Calculated properties

With DD-r²SCAN, we obtain for Cr on Ga's site in wurtzite GaN in P63mc (net spin 3 μB at charge 0 and 4 μB at charge -1) (remark: from an extrapolated curve; such barriers missed their lab check, and real ones can be far lower) a classical barrier to hole trapping by the defect in charge state -1, from configuration-coordinate curves of 1.92 eV. With HSE, we obtain for interstitial Ru in monoclinic hafnium oxide (total magnetic moment 1 μB for q = +1 and 0 μB for q = 0) (remark: such barriers missed their lab check, and real ones can be far lower) a classical activation energy for electron capture at charge +1, from the CC diagram of 0.25 eV and a Marcus electron-capture barrier, q = +1 of 0.23 eV.